We ran HSE on LiMoTe2Cl (R3m) and found that its calculated bandgap is 0.91 eV. When ZnSnP2 (Pna21) is calculated with HSE, the calculated bandgap is 1.68 eV. Experimentally, ZnSnP2 (chalcopyrite, I-42d) has a band gap of 1.66 eV (at Γ).